DFT results

| compound | symmetry | theory | remark | softest optical mode frequency at q = 0 (negative if unstable) [cm⁻¹] |
|---|---|---|---|---|
| ZrHfH<sub>4</sub> | C2/m | MACE-MPA-0 (machine-learned potential) | doubtful: it relaxed to a cell whose proportions differ from the given one's by over 8% | 84.04 |